Simulation summary

r2SCAN+rVV10 gives Hf0.5Zr0.5O2, polar orthorhombic Pca21 structure, O sublattice 3.12% vacant with no charge compensation (0% biaxially strained (111) film, disorder represented by a single Hf16Zr16O62 SQS, concerted polarization flip along the tetragonal pathway) a mean travel of the anions relative to the cations of 0.612 Å and an effective charge of an anion over its travel of -1.96 e.
r2SCAN+rVV10 gives polar o-Hf0.5Zr0.5O2 co-doped with cation-site La (6.25%) and anion-site H (3.12%) (unstressed, a single quasi-random Hf15Zr15La2O62H2 supercell, uniform P reversal in which polar and spacer layers trade places) a mean travel of the anions relative to the cations of 0.556 Å and an effective charge of an anion over its travel of -1.92 e.
r2SCAN+rVV10 predicts that polar Pca2₁ HfO2 containing La on 6.25% of cation sites together with compensating O-site vacancies on 1.56% of O sites (0% biaxially strained (001) film, disorder represented by a single Hf30La2O63 SQS, concerted polarization flip along the tetragonal pathway) (remark: the tetragonal structure is distorted) has a mean travel of the anions relative to the cations of 0.523 Å and an effective charge of an anion over its travel of -1.95 e.
r2SCAN+rVV10 predicts that polar Pca2₁ HfO2 containing Sc on 6.25% of cation sites together with compensating O-site vacancies on 1.56% of O sites (-1% biaxially strained (001) film, disorder represented by a single Hf30Sc2O63 SQS, concerted polarization flip via Pbcm as the oxygens pass between cations from one side of their plane to the other) has a mean travel of the anions relative to the cations of 0.693 Å and an effective charge of an anion over its travel of -2.00 e.
r2SCAN+rVV10 predicts that wurtzite AlN co-doped with Ca (16.7% of cation sites) and Hf (16.7% of cation sites) ((0001) thin film, in-plane biaxial strain 0%, one Al32Ca8Hf8N48 quasirandom supercell, homogeneous ferroelectric switching along the path through the planar h-BN-like configuration) has a mean travel of the anions relative to the cations of 1.120 Å and an effective charge of an anion over its travel of -3.03 e.
r2SCAN+rVV10 gives the polar orthorhombic Pca21 phase of ZrO2 codoped with nitrogen on 1.56% and chlorine on 1.56% of the anion sites (Pbcm-mediated uniform switching, O displaced through the metal planes, Zr32O62NCl supercell, no external stress) a mean travel of the anions relative to the cations of 0.685 Å and an effective charge of an anion over its travel of -2.01 e.